Simulation summary

## Ta₂AgCu₃ [P3m1, trigonal], W_Ta (next to 3 Ag, 3 Cu and 6 Ta), 25% W-doped
PBEsol results
density of states N(E) averaged over approximately EF ± 0.4 eV: 0.560 states/eV per atom

## MgCd2SeTe2 [P3m1], (11-20) surface, 8.9 Å film
r2SCAN results
surface energy per unit area: 0.29 J/m2